Calculated properties

At the PBEsol+DMFT level, Sn replacing Al (site 2 of 2) in tetragonal VFe4Al3 in P4/mmm, No. 123 (substitution level 1/12) shows a long-time d-shell moment in the paramagnet (maximum over sites) of 0.548 μ_B and a largest unscreened (instantaneous) d-shell local moment of 1.794 μ_B.
At the DFT-HSE06 level, cubic ZrCu4Al in F-43m, No. 216 shows an isotropic Poisson ratio (VRH) of 0.370.
According to PET-OMat-S (machine-learned potential), tetragonal Ca4CdHg3Ge4 in I-42m, No. 121 has a Voigt–Reuss–Hill shear modulus of 22.81 GPa, a Hill Young's modulus EH of 58.86 GPa, a highest Gamma-point phonon wavenumber of the calculated cell of 169.8 cm-1, an enthalpy of mixing ΔH_mix from the P4/nmm end members CaHgGe and CaCdGe of -1.054 meV/atom, an isotropic Poisson ratio (VRH) of 0.290 and an isotropic aggregate VP of 3.432 km s⁻¹.
At the DFT-PBEsol level, MgMo2Rh3 in P4/mmm shows a D(E) averaged from about 0.4 eV below to about 0.4 eV above EF of 0.652 states/eV per atom.
At the MACE-MPA-0 (machine-learned potential) level, tetragonal ZrPt7Si2 in I4/mmm, No. 139 (remark: without LO-TO splitting) shows a highest Γ-point phonon frequency of 376 cm-1.
At the HSE06+D3(BJ) level, Cd replacing In (site 1 of 2) in trigonal In2Ga2SeTe3 in P3m1, No. 156 (substitution level 1/8) (remark: doubtful: it includes the strain energy of another functional's geometry) shows an energy of substitution of 0.84 eV.
At the rev-vdW-DF2 level, triclinic SrPb2O2BrCl in P-1, No. 2 shows an E_form of -1.82 eV per atom.
At the DFT-PBEsol level, Ag replacing Rh (next to 4 Ir and 8 Rh) in tetragonal IrRh6Zn in P4/mmm, No. 123 (substitution level 1/24) shows a D(E) averaged from about 0.4 eV below to about 0.4 eV above EF of 1.030 states/eV per atom.
According to DFT-r2SCAN, Ir replacing Ni (site 2 of 7) in monoclinic PdNi7Ge4 in Pm, No. 6 (substitution level 1/14) has a unit-cell parameter a of 5.189 angstrom, a length of lattice vector b of 3.820 angstrom, a unit-cell parameter c of 7.408 angstrom, a ⟨d⟩ from the doped site to its 13 NNs of 2.655 angstrom and a volume change per atom of 1.718 %.
According to PET-OMat-S (machine-learned potential), Y replacing Sn in tetragonal MnSn2 in I4/mcm, No. 140 (substitution level 1/16) has an energy of substitution of -0.58 eV.
At the DFT-r2SCAN level, a neutral N vacancy (site 1 of 4) in triclinic Zr3Nb5C4N4 in P1, No. 1 (supercell of 32 atoms) shows a mean radial shift ⟨Δr⟩ of the defect's first neighbours (negative if inward) of 0.038 angstrom and a largest atomic shift in the host crystal of 0.112 angstrom.
At the HISS level, the (10-10) surface of rhombohedral MgVN2 in R-3m, No. 166 (6.7 Å slab) (remark: doubtful: this k-mesh is coarse for a metal) shows a conduction band minimum below the vacuum level of 3.77 eV.